{"formula": "vacancy-containing (20-23) GB in Ru (tight site vacant)", "xc": "PET-MAD (a learned potential)", "grain boundary segregation energy per defect [eV]": -1.99, "γGB [J m⁻²]": 1.67, "GB excess volume [Å]": 0.253}
{"formula": "Cu Σ17(410) GB with S substituting for Cu at the small-volume site", "xc": "PET-MAD (a learned potential)", "grain boundary segregation energy per defect [eV]": -0.749, "GB excess volume [Å]": 0.775}
{"formula": "N-doped Ir Σ11(113) grain boundary (interstitial site 1, 2-fold cell)", "xc": "DFT (r2SCAN)", "grain boundary segregation energy per defect [eV]": 0.476, "γGB [J m⁻²]": 0.906, "GB excess volume [Å]": 0.341, "specific resistance AR [fΩ m²]": 0.3516}
{"formula": "a Σ13(510) grain boundary in Mo with its roomy atom taken out and its tight atom taken out, in a 3-fold cell", "xc": "PET-MAD (a learned potential)", "grain boundary segregation energy per defect [eV]": 0.0592, "γGB [J m⁻²]": 2.83, "GB excess volume [Å]": 0.406}
{"formula": "S-doped Ru (10-12) GB (substitutional, loose site)", "xc": "DFT (r2SCAN)", "grain boundary segregation energy per defect [eV]": -0.909, "γGB [J m⁻²]": 0.154, "GB excess volume [Å]": 1.14, "specific resistance AR [fΩ m²]": 0.6981}
{"formula": "a Σ5(310) grain boundary in Co with B in hole 1 and H in hole 2 and H in hole 3 and Si for its tight atom", "xc": "PET-OMATPES (a learned potential)", "grain boundary segregation energy per defect [eV]": -0.766, "γGB [J m⁻²]": -1.07, "GB excess volume [Å]": 0.872}
{"formula": "Ru (10-11) GB with C interstitials at sites 1 and 2", "xc": "r²SCAN (relaxing)", "grain boundary segregation energy per defect [eV]": -0.431, "γGB [J m⁻²]": -0.456, "GB excess volume [Å]": 0.989, "specific resistance AR [fΩ m²]": 1.465}
{"formula": "Mo Σ17(334) GB with S interstitials at both site 1 and site 3", "xc": "PET-MAD (a learned potential)", "grain boundary segregation energy per defect [eV]": -2.04, "γGB [J m⁻²]": -0.452, "GB excess volume [Å]": 0.918}
{"formula": "a Σ5(210) grain boundary in Rh with S in hole 1 and Si in hole 2", "xc": "PET-MAD (a learned potential)", "grain boundary segregation energy per defect [eV]": -1.36, "γGB [J m⁻²]": -1.32, "GB excess volume [Å]": 2.08}
{"formula": "Cu Σ3(112) GB + V_Cu (loose site, 2× cell)", "xc": "PET-MAD (a learned potential)", "grain boundary segregation energy per defect [eV]": -0.123, "γGB [J m⁻²]": 1.20, "GB excess volume [Å]": 0.427}
{"formula": "Σ13(134) GB in Mo with O_i (site 3) + C_Mo (roomy site) + vacancy (tight site)", "xc": "DFT (r2SCAN)", "grain boundary segregation energy per defect [eV]": -1.21, "γGB [J m⁻²]": 1.58, "GB excess volume [Å]": 1.55, "specific resistance AR [fΩ m²]": 1.299}
{"formula": "Cu Σ11(113) grain boundary with C at interstitial sites 1 and 3 (4-fold supercell)", "xc": "PET-MAD (a learned potential)", "grain boundary segregation energy per defect [eV]": -0.541, "γGB [J m⁻²]": -0.0663, "GB excess volume [Å]": 0.424}
{"formula": "(10-12) grain boundary in Ru with interstitial O at site 1 and substitutional O at the loose site", "xc": "PET-MAD (a learned potential)", "grain boundary segregation energy per defect [eV]": -1.16, "γGB [J m⁻²]": -1.43, "GB excess volume [Å]": 1.13}
{"formula": "a Σ3(112) grain boundary in Mo with O in hole 3 and O for its roomy atom, in a 2-fold cell", "xc": "PET-MAD (a learned potential)", "grain boundary segregation energy per defect [eV]": -1.48, "γGB [J m⁻²]": -1.36, "GB excess volume [Å]": 0.754}
{"formula": "Mo Σ5(310) GB with two C interstitials (sites 1 and 2) in a 2× supercell", "xc": "r²SCAN (on a learned potential's structure, coarse mesh)", "grain boundary segregation energy per defect [eV]": -1.98, "γGB [J m⁻²]": -0.167}
{"formula": "2× W Σ5(310) grain-boundary supercell with H inserted interstitially at site 1", "xc": "PET-MAD (a learned potential)", "grain boundary segregation energy per defect [eV]": -1.07, "GB excess volume [Å]": 0.356}
{"formula": "a Σ3(112) grain boundary in W with P in hole 1 and S for its roomy atom, in a 2-fold cell", "xc": "PET-MAD (a learned potential)", "grain boundary segregation energy per defect [eV]": -1.18, "GB excess volume [Å]": 1.06}
{"formula": "Σ5(310) grain boundary in Co with S at interstitial site 1 and B at interstitial site 3", "xc": "DFT (r2SCAN)", "grain boundary segregation energy per defect [eV]": -1.86, "γGB [J m⁻²]": -1.70, "GB excess volume [Å]": 0.817}
{"formula": "Σ5(210) grain boundary in copper with one silicon atom in interstice 1 and another replacing the host atom at the tight site", "xc": "r²SCAN (relaxing)", "grain boundary segregation energy per defect [eV]": -0.19, "γGB [J m⁻²]": 0.577, "GB excess volume [Å]": 1.85, "specific resistance AR [fΩ m²]": 0.8676}
{"formula": "Ru (10-14) grain boundary with interstitial S at site 2 and substitutional O at the loose site", "xc": "PET-MAD (a learned potential)", "grain boundary segregation energy per defect [eV]": -1.11, "γGB [J m⁻²]": 0.264, "GB excess volume [Å]": 1.02}
{"formula": "a (10-14) grain boundary in Ru with S in hole 1 and C for its roomy atom", "xc": "PET-MAD (a learned potential)", "grain boundary segregation energy per defect [eV]": -0.891, "γGB [J m⁻²]": 0.517, "GB excess volume [Å]": 0.841}
{"formula": "Cu Σ17(410) boundary (O in interstitial void no. 1)", "xc": "r²SCAN (relaxing)", "grain boundary segregation energy per defect [eV]": -1.19, "γGB [J m⁻²]": 0.28, "GB excess volume [Å]": 0.562, "specific resistance AR [fΩ m²]": 0.6311}
{"formula": "Σ3(111) grain boundary in W with its roomy atom taken out and its tight atom taken out", "xc": "DFT (r2SCAN)", "grain boundary segregation energy per defect [eV]": -3.42, "γGB [J m⁻²]": 2.70, "GB excess volume [Å]": 0.325, "specific resistance AR [fΩ m²]": 1.275}
{"formula": "a Σ5(310) grain boundary in Co with C in hole 1", "xc": "PET-OMATPES (a learned potential)", "grain boundary segregation energy per defect [eV]": -0.793, "γGB [J m⁻²]": 0.796, "GB excess volume [Å]": 0.276}
{"formula": "Σ = 19 (116) molybdenum grain boundary decorated with sulfur in interstitial void 1 and oxygen in both interstitial void 2 and the compressed substitutional site", "xc": "DFT (r2SCAN)", "grain boundary segregation energy per defect [eV]": -2.38, "GB excess volume [Å]": 1.15, "specific resistance AR [fΩ m²]": 1.506}
{"formula": "F-doped Ir Σ3(111) GB (substitution at the open site, 2-fold cell)", "xc": "PET-MAD (a learned potential, grain ang: 18, relaxed ang: 13)", "grain boundary segregation energy per defect [eV]": -1.06, "GB excess volume [Å]": 1.01}
{"formula": "Mo Σ3(112) GB with interstitial C (site 2) and substitutional S (small-volume site) in a 2× supercell", "xc": "DFT (r2SCAN)", "grain boundary segregation energy per defect [eV]": -0.862, "γGB [J m⁻²]": -0.455, "GB excess volume [Å]": 0.809, "specific resistance AR [fΩ m²]": 0.9023}
{"formula": "Σ3(111) Cu GB with P inserted in cavity 1", "xc": "PET-MAD (a learned potential)", "grain boundary segregation energy per defect [eV]": 0.733, "γGB [J m⁻²]": 2.15, "GB excess volume [Å]": 2.09}
{"formula": "B-doped Co Σ19(331) grain boundary (large-volume substitutional site)", "xc": "DFT (r2SCAN)", "grain boundary segregation energy per defect [eV]": -0.863, "γGB [J m⁻²]": 0.315, "GB excess volume [Å]": 0.605, "specific resistance AR [fΩ m²]": 0.799}